| Compound | Case | Theory | Remark | Log10 of the equilibrium fractional coverage by the intact molecule, ignoring reactions (250 °C) |
|---|---|---|---|---|
| methylated amorphous SiO2 (a model of SiOCH), with 2.8 Si-CH3 and 1.4 OH per nm² | NH3 adsorbed on a full inhibitor layer of (dimethylamino)trimethylsilane (bound by SiMe3(NMe2) + H* → SiC3H9* + C2H7N; 0.7 per nm²), 1.45 nm² cell, gas at 10 Pa | transition-state theory on rev-vdW-DF2//r²SCAN+rVV10 | r2SCAN+rVV10 missed its lab check on layers' densities and losses; one patch of a glass that a learned potential made; the slab may have a lower form | -7.0 |